{"formula": "Cs2RbI3", "sg": "I4/mmm", "xc": "MACE-MPA-0+D3(BJ) (machine-learned potential)", "lowest optical phonon at the zone centre (negative if imaginary) [cm⁻¹]": 13.67}